Simulation summary

elpasolite-type K2LiFeF6 (space group #225)
functional: DFT-HSE06
theoretical widest DOS gap near the Fermi level E_F: 5.149 eV
theoretical E_LUMO − E_HOMO: 5.149 eV
maximum spin magnetic moment on a single atom: 4.259 μB

(100)-oriented MnFeAl2 surface (space group #119), 3.6 Å thick
functional: DFT-HSE06
remark: doubtful: it includes the strain energy of another functional's geometry
surface formation energy: 2.05 J/m²